Calculated properties

We ran r2SCAN+rVV10 on tetragonal RbAlF₄(001)/orthorhombic SrCO₃(101) and found that its work of interfacial separation is 0.401 J/m^2, its minimum interfacial distance is 2.71 Å and its dipole potential step across the interface is -1.01 eV.
We ran a dielectric-dependent hybrid with spin–orbit coupling on the Ca₀.₅Pb₀.₅Zr₀.₅Hf₀.₅O₃/KTaO₃ interface on SrSnO₃(001) (remark: this method failed a lab check: barrier for electrons) and found that its band offset CBM(KTaO₃) − CBM(Ca₀.₅Pb₀.₅Zr₀.₅Hf₀.₅O₃) is -1.78 eV.
When orthorhombic Ca₂Ga₂O₅(010)/loellingite FeAs₂(010) is calculated with r2SCAN+rVV10, the work of interfacial separation is 0.977 J/m^2, the minimum interfacial distance is 1.96 Å and the dipole potential step across the interface is -0.920 eV.
When bcc Nb(110)/rhombohedral NdAlO₃(101̄4) is calculated with r2SCAN+rVV10 (remark: this method failed a lab check: work of separation), the work of interfacial separation is 2.01 J/m^2.
Measurements on the interface of LaAlO3 with Si find a conduction band offset of 2.4 eV (LaAlO3's edge is the higher). Measurements on the interface of Si with LaAlO3 find a valence band offset of 3.2 eV (in size, film, XPS). We ran r2SCAN+rVV10 with HSE06 band edges on Fd-3m Si(110) on Pm-3m LaAlO3(110) and found that its band offset VBM(Si) − VBM(LaAlO₃) is 4.40 eV and its band offset CBM(Si) − CBM(LaAlO₃) is 0.644 eV.
When tetragonal BaWO₄(001) on a monoclinic La₂Si₂O₇(001) substrate is calculated with r2SCAN+rVV10 with HSE06 band edges, the band offset VBM(BaWO₄) − VBM(La₂Si₂O₇) is -0.0156 eV and the band offset CBM(BaWO₄) − CBM(La₂Si₂O₇) is -0.748 eV.
When fcc Al(110)/enargite Cu₃AsS₄(010) is calculated with r2SCAN+rVV10 (remark: this method failed a lab check: work of separation), the work of interfacial separation is 1.62 J/m^2.
We ran r2SCAN+rVV10 on tetragonal RbN₃(100)/tetragonal CdZnTe₂(100) [zincblende (110)], coincidence cell 3 and found that its work of interfacial separation is 0.329 J/m^2, its minimum interfacial distance is 2.39 Å and its dipole potential step across the interface is -1.53 eV.
When SnF₄ in bilayer form is calculated with r2SCAN+rVV10, the interlayer separation energy is 0.519 J/m^2, the tangential interface stiffness (Kt) is 59.6 GPa/nm and the van der Waals gap (nucleus to nucleus) is 0.051 Å.
When tetragonal W₅Si₃(100)/tetragonal Mo₅Si₃(100), coincidence cell 3 is calculated with r2SCAN+rVV10, the work of interfacial separation is 5.72 J/m^2, the minimum interfacial distance is 2.51 Å and the interfacial contact potential is 0.262 eV.
When cubic MgAg(110)/tetragonal Mo₅Si₃(100) is calculated with r2SCAN+rVV10, the work of interfacial separation is 2.65 J/m^2, the minimum interfacial distance is 2.67 Å and the interfacial contact potential is -0.170 eV.
We ran DFT (r2SCAN) on Fe₂VSi (Fm3̄m, cubic) and found that its in-plane strain for the best match to the Si(111) substrate without symmetry breaking is 3.3 %, its minimum matching area on Si(111) within 2% lattice mismatch is 167 Å², its misfit strain ε on Si(111) (optimal simple match with symmetry preserved) is 3.3 % and its ε_misfit on Si(111) (best simple lattice match) is 3.3 %.